{"compound": "Mn5Se8", "space_group": "No. 12", "method": "PBEsol", "remark": "doubtful", "largest spin moment on one atom [μB]": 2.660}